Calculated properties

Formula & Space group & Case & Method & Remark & Computed band gap [eV] & measured \\
\hline
Cs$_2$RbHg$_{12}$As$_9$ & Cmmm & - & HSE06 & - & 0.0 & - \\
Mg2Hg2Zn3S7 & Cm & - & GW (G0W0@r²SCAN) & - & 2.6 & - \\
X2-scandium oxyorthosilicate & C2/c & +1.5% biaxial strain in the (001) plane & DD-r²SCANH & - & 7.4 & - \\
CdInPS & R3m & - & B3LYP & - & 1.6 & - \\
Zr$_4$CoNi$_3$Ge$_4$ & I$\bar{4}$2m & - & OFR2 & - & 0.0 & - \\
NaLi2Rh3Se6 & R-3 & - & r²SCAN & - & 0.9 & - \\
Ta$_5$WCr$_4$ & P4/mmm & - & PBEsol+SOC & - & 0.0 & - \\
NbVO$_5$ & P4/nmm & - & GW (G0W0@r²SCAN) & - & 3.2 & - \\
tungsten & Fd$\bar{3}$m & +2.25% biaxial strain in the (001) plane, other dimensions held & HSE06 & - & 0.0 & unstrained W (phase not stated): band gap = 0 eV (a metal, no gap) \\
MnPt$_2$Co$_3$ & C2/m & +1.5% uniaxial strain along [010] & HSE06 & doubtful: the cell isn't fully relaxed & 0.0 & - \\
HfLi$_4$Zn & F$\bar{4}$3m & - & r²SCAN & - & 0.0 & - \\
Cd3S2Te & Cm & P1 order & optB88-vdW & - & 0.4 & - \\
MnTiVSe$_4$ & Cm & spins up-down-up-down & PBEsol & - & 0.0 & - \\
Rb$_3$SiTe$_3$ & C2/m & - & sX-LDA & - & 2.1 & - \\
TiMoSi$_6$C$_8$ & R3m & - & PBEsol & - & 0.0 & - \\
TlSb$_2$Se & P$\bar{1}$ & - & PBEsol & - & 0.0 & - \\